First-principles data

| Compound | Symmetry | Case | Functional | Result |
|---|---|---|---|---|
| triclinic In3Al3P2Sb3As | P1, triclinic | at the lattice parameters of In3Ga3P2Sb3As | r2SCAN | average distance from each atom to its closest neighbor 2.540 angstrom; average distance from the Al site to its 4 nearest neighbors 2.553 angstrom |
| tetragonal Ta2Ni2AlIn | P-4m2, tetragonal | at the lattice parameters of Ta2Pt2AlIn | HSE06 | average distance from each atom to its closest neighbor 2.636 angstrom; average distance from the Ni site to its 8 nearest neighbors 2.650 angstrom |
| tetragonal IrCu2Ni | I4/mmm, tetragonal | (100)-plane biaxial strain: -2.4%, cell clamped out of plane | PBEsol | average distance from each atom to its closest neighbor 2.505 angstrom; smallest first-neighbour distance of copper 2.501 angstrom; maximum first-shell Cu–neighbour separation r_max 2.547 angstrom |
| tetragonal WNi2Si2 | I4/mmm, tetragonal | at the lattice parameters of NbNi2Si2 | r2SCAN | average distance from each atom to its closest neighbor 2.343 angstrom; average distance from the W site to its 16 nearest neighbors 2.923 angstrom |